{"compound": "ordered YGaAl0.5In0.5N3", "space_group": "P1", "system": "under uniaxial strain of +1.5% in the [001] direction", "method": "HSE06@PBE", "computed band gap Eg [eV]": 3.49}
{"compound": "Sc3AlN4", "space_group": "P4/mmm", "method": "r²SCAN", "minimum optical phonon frequency ω_min at the Γ point (imaginary modes negative) [cm⁻¹]": -87.27}
{"compound": "SrMgS2", "space_group": "R-3m", "system": "under uniaxial strain of +2% in the [11-20] direction", "method": "GGA-PBE", "computed band gap Eg [eV]": 2.64}
{"compound": "zincblende hafnium(IV) carbide", "method": "PET-OMAD-S (machine-learned potential)", "cell volume per atom [Å3/atom]": 15.6}
{"compound": "AgCu5Sn2", "space_group": "Pmm2", "system": "under biaxial strain of -0.8% in the (001) plane", "method": "GGA-PBEsol", "remark": "doubtful: the k-mesh, or the interpolation on it, may be too coarse", "total energy per atom referenced to zero strain [meV per atom]": 0.937}
{"compound": "SnGeN2", "space_group": "Ima2", "system": "-0.5% biaxial strain in the (001) plane", "method": "PET-OMAD-S+D3(BJ) (machine-learned potential)", "cell volume per atom [Å3/atom]": 13.4}
{"compound": "Ta2NbVO10", "space_group": "Pm", "system": "under uniaxial strain of +2% in the [100] direction", "method": "MACE-MPA-0 (machine-learned potential)", "cell volume per atom [Å3/atom]": 14.1}
{"compound": "Ba4Cr2O7", "space_group": "Cmce", "method": "PBE+U", "enthalpy of formation [eV/atom]": -2.72}
{"compound": "Ti6ZnSn", "space_group": "P-6m2", "method": "GGA-PBE", "remark": "without LO-TO splitting", "maximum zone-center phonon frequency (no LO-TO splitting) [cm⁻¹]": 276}
{"compound": "CuCoTiO4", "space_group": "Imma", "system": "under biaxial strain of -1.5% in the (001) plane", "method": "PET-OMAD-S (machine-learned potential)", "total energy per atom referenced to zero strain [meV per atom]": 3.109, "half-trace of the in-plane stress tensor (compression negative) [GPa]": -3.371}
{"compound": "Cu2PdSn", "space_group": "Fm-3m", "method": "GGA-PBEsol", "electronic DOS in a window of about ±0.2 eV centered on the Fermi energy [states/eV per atom]": 0.331, "⟨vF⟩ [10⁵ m/s]": 9.734}
{"compound": "Ni2AlFe", "space_group": "P4/mmm", "method": "GGA-PBE", "remark": "without LO-TO splitting", "maximum zone-center phonon frequency (no LO-TO splitting) [cm⁻¹]": 322}